Calculated properties

Crystal & Space group & Theory & Result \\
\hline
RbK2Cu3Sb2 & R-3m & r²SCAN+rVV10 shifted to the HSE06 gap & refractive index at 589 nm (across c) 3.80; refractive index at 589 nm (along c) 3.30 \\
CH$_3$O$_4$PZn & #148 & r²SCAN+rVV10 shifted to the HSE06 gap & refractive index at 589 nm (across c) 1.67; refractive index at 589 nm (along c) 1.69 \\
C$_{10}$H$_{11}$NO$_2$S & #2 & r²SCAN+rVV10 shifted to the HSE06 gap & refractive index at 589 nm (at 52° from a) 1.65; refractive index at 589 nm (at 40° from a) 1.88; refractive index at 589 nm (at 26° from b) 1.90 \\
CsBaVS$_4$ & #62 & r²SCAN+rVV10 shifted to the HSE06 gap & refractive index at 589 nm (along a) 2.52; refractive index at 589 nm (along b) 2.60; refractive index at 589 nm (along c) 2.51 \\
lanthanum aluminate & #2 & r²SCAN shifted to the HSE06 gap & refractive index at 589 nm (at 38° from a) 1.84; refractive index at 589 nm (at 44° from b) 1.86; refractive index at 589 nm (at 29° from c) 1.88 \\
BaSc$_2$Si$_3$O$_{10}$ & #11 & r²SCAN shifted to the HSE06 gap & refractive index at 589 nm (along b) 1.74; refractive index at 589 nm (at 49° from a) 1.77; refractive index at 589 nm (at 32° from c) 1.78 \\
Cs3KSe4 & Immm & r²SCAN+rVV10 shifted to the HSE06 gap & refractive index at 589 nm (along a) 1.86; refractive index at 589 nm (along b) 2.20; refractive index at 589 nm (along c) 1.91 \\
Cu$_3$TiO$_4$ & #14 & r²SCAN+U shifted to the HSE06 gap & refractive index at 589 nm (nearly perpendicular to the bc plane) 2.81; refractive index at 589 nm (along b) 2.91; refractive index at 589 nm (at 8° from c) 3.35 \\